hydroxylated α-Al2O3(0001) (15.3 bridging OH/nm²), Si atom (in a molecule with no bond to the surface; bonded to N and 3 C) of intact adsorbed trimethyl(pyrrolidino)silane, adsorbed at a surface density of 0.73 × 10¹⁴ per cm²
functional: r2SCAN+rVV10
internuclear distance of the silicon-nitrogen bond: 1.75 angstrom
minimum bond distance r_min(Si–C): 1.86 angstrom
maximum Si–C bond length: 1.88 angstrom
perpendicular height above the outermost heavy atom of the adsorbate-free substrate: 3.7 angstrom

fluorinated monoclinic HfO2(001), with 7.6 bridging F per nm², Si atom (bonded to N and 3 C) of intact adsorbed SiMe3(NMe2), coverage 0.95 per nm²
functional: r2SCAN+rVV10
remark: one of several forms of this termination; the surface is metastable, as it has a lower form
internuclear distance of the silicon-nitrogen bond: 1.84 angstrom
minimum bond distance r_min(Si–C): 1.86 angstrom
maximum Si–C bond length: 1.88 angstrom
perpendicular height above the outermost heavy atom of the adsorbate-free substrate: 2.7 angstrom

clean β-Si3N4(0001) surface, Si atom (in C5H16NSi2; bonded to N and 2 C, and to N of the surface) of reacted SiMe3(NHSiMe3) (split into C5H16NSi2 (on N and Si) and CH3 (on Si)), adsorbed at a surface density of 0.67 × 10¹⁴ per cm²
functional: r2SCAN+rVV10
remark: the surface is metastable, as it has a lower form; other products may be lower
internuclear distance of the silicon-nitrogen bond: 1.80 angstrom
minimum bond distance r_min(Si–C): 1.86 angstrom
maximum Si–C bond length: 1.87 angstrom
Si(adsorbate)-N(surface) bond distance: 1.75 angstrom
perpendicular height above the outermost heavy atom of the adsorbate-free substrate: 1.4 angstrom